Calculated properties

Compound; Symmetry; Theory; Result
O3 Sn1 Ta1; C2, no. 5; r2SCAN; average bond length from Sn to its 2 closest atoms 2.299 Å
In3 O6 Sn1 Ti2; C2/m, no. 12; r2SCAN; "average bond length from Sn to its 2 closest atoms 2.255 Å; average bond length from Ti to its 2 closest atoms 1.976 Å"